Formula; Symmetry; Theory; Result
CoPbK2O4; I-4, No. 82; HSE06; "theoretical smallest direct gap 1.33 eV; theoretical Eg^SOC 1.12 eV"
CeLiRbCl6; P-31c, No. 163; r2SCAN+rVV10 shifted to the HSE06 gap; "direct-transition absorption onset at α = 1 × 10⁴ cm⁻¹ 3.47 eV; theoretical optical absorption onset relative to Eg 0.16 eV; direct-transition absorption onset at α = 10 × 10⁴ cm⁻¹ 3.50 eV; direct contribution to the absorption coefficient at 589 nm 0.00 per μm; ideal PCE at 0.5 μm absorber thickness (direct transitions only) 1.5 %"